First-principles data

* MgGeAs2 [Pna21]: SG4 formation energy -0.2 eV/atom
* BaAg2O2 [I4_1/amd]: PBEsol formation energy -1.2 eV/atom
* CuTaSn [P6_3/mmc]: PBEsol formation energy 0.1 eV/atom
* LaYPd2 [Amm2]: GAM (remark: doubtful: it relaxed to a cell whose proportions differ from the given one's by over 8%) formation energy -0.6 eV/atom
* Au3Cu2Ag [C2/m]: PET-MAD-S 1.6 (machine-learned potential) formation energy 0.0 eV/atom
* Pd6Ge2S [P-62m]: MS2 (remark: doubtful: it includes the strain energy of another functional's geometry) formation energy -0.4 eV/atom
* TiCo4Au [F-43m]: r²SCAN (remark: doubtful) formation energy -0.2 eV/atom
* W6AlSi [Pm-3]: LDA formation energy -0.1 eV/atom
* Li2CaI4 [Cmmm]: PBEsol formation energy -1.6 eV/atom
* V3Ag2 [I4/mmm]: r²SCAN formation energy 0.2 eV/atom
* Rb2WOCl5 [I4mm]: PBEsol formation energy -1.6 eV/atom
* ScInCdAl [Pmmm]: PET-MAD-S 1.6 (machine-learned potential) formation energy -0.4 eV/atom
* ZnHfN2 [I41/amd]: AM05 (remark: doubtful: it includes the strain energy of another functional's geometry) formation energy -1.1 eV/atom
* InGaSSe2 [R3m]: r²SCAN (remark: doubtful: it includes the strain energy of another functional's geometry) formation energy -0.7 eV/atom
* Rb2InBiBr6 [R3]: PET-MAD-S 1.6 (machine-learned potential) formation energy -1.4 eV/atom
* In2BP3 [I-4m2]: RPA@r²SCAN formation energy 0.0 eV/atom